DFT results

With r²SCAN, we obtain for the ScFe₄Si₂ (121) surface (Pnnm) a work function of 4.2 eV.
Calculations on the Pb₂Sn₂As₃ (101̄4) surface (R3̄m) with r2SCAN+rVV10 yield a work function of 4.3 eV.